Simulation summary

PBEsol on HSE06 geometries predicts that a vacancy of Ge in zinc-blende SiGe (F-43m) (an ordered alloy, charge -3, spin 1/2, about C2v symmetry, nucleus: Ge with 4 Si at 2.41 to 2.56 Å, 2.56 Å from the atom with the most spin, mean of 2 alike) (remark: a lower, rearranged state exists; the state is in doubt; the isotropic part lacks core polarization) has an isotropic hyperfine coupling A_iso of the ⁷³Ge nucleus of -43.7 MHz and a ⁷³Ge dipolar hyperfine constant T (A∥ = a_iso + 2T) of -2.75 MHz. HSE06 gives a Ge-for-Al substitution complexed with a H interstitial defect in sapphire (Al2O3) (charge -1, spin 1/2, about C3 symmetry, nucleus: Ge with 1 H at 1.48 Å and 3 O at 1.95 Å, part of the defect and with the most spin) (remark: the isotropic part lacks core polarization) an isotropic hyperfine coupling A_iso of the ⁷³Ge nucleus of -1181 MHz and a ⁷³Ge dipolar hyperfine constant T (A∥ = a_iso + 2T) of -16.5 MHz. HSE06 predicts that a vacancy of Ge in diamond-cubic Ge (Fd-3m) (at the measured lattice, charge -2, spin 1, about C3v symmetry, nucleus: Ge with 4 Ge at 2.45 to 2.47 Å, 4.27 Å from the atom with the most spin, mean of 6 alike) (remark: the ground state is unsure; probably depends on the cell's size; sensitive to the k-mesh; the isotropic part lacks core polarization) has an isotropic hyperfine coupling A_iso of the ⁷³Ge nucleus of -3.55 MHz and a ⁷³Ge dipolar hyperfine constant T (A∥ = a_iso + 2T) of -1.10 MHz. HSE06 predicts that a Ge-for-Si substitution complexed with an O self-interstitial in quartz (SiO2) (P3_221) (charge +2, spin 1, about C1 symmetry, nucleus: Ge with 4 O at 1.69 to 1.91 Å, part of the defect, 3.3 Å from the atom with the most spin) (remark: the isotropic part lacks core polarization) has an isotropic hyperfine coupling A_iso of the ⁷³Ge nucleus of 0.24 MHz and a ⁷³Ge dipolar hyperfine constant T (A∥ = a_iso + 2T) of -0.07 MHz. DD-PBE0 on HSE06 geometries predicts that a Ge substitutional complexed with a Co interstitial defect in c-Si (charge +1, spin 1, about C2v symmetry, nucleus: Ge with 4 Si at 2.39 to 2.43 Å and 1 Co at 2.77 Å, part of the defect, 2.77 Å from the atom with the most spin) (remark: the isotropic part lacks core polarization) has an isotropic hyperfine coupling A_iso of the ⁷³Ge nucleus of -3.82 MHz and a ⁷³Ge dipolar hyperfine constant T (A∥ = a_iso + 2T) of 0.34 MHz. DD-PBE0 on HSE06 geometries gives a Ge-for-In substitution complexed with a N-for-O substitution in c-In2O3 (charge +1, spin 1/2, on the In site with 6 O at a mean 2.18 Å, about C1 symmetry, nucleus: Ge with 5 O at 1.93 to 1.99 Å and 1 N at 1.96 Å, part of the defect, 1.96 Å from the atom with the most spin) (remark: this charge is never the stable one; the isotropic part lacks core polarization) an isotropic hyperfine coupling A_iso of the ⁷³Ge nucleus of 19.0 MHz and a ⁷³Ge dipolar hyperfine constant T (A∥ = a_iso + 2T) of 0.36 MHz. HSE06 gives a N-for-O substitution in alpha-quartz GeO2 (charge +1, spin 1, about C1 symmetry, nucleus: Ge with 3 O at 1.71 to 1.73 Å and 1 N at 1.93 Å, 1.93 Å from the atom with the most spin) (remark: a lower, rearranged state exists; the isotropic part lacks core polarization) an isotropic hyperfine coupling A_iso of the ⁷³Ge nucleus of 9.19 MHz and a ⁷³Ge dipolar hyperfine constant T (A∥ = a_iso + 2T) of 0.30 MHz.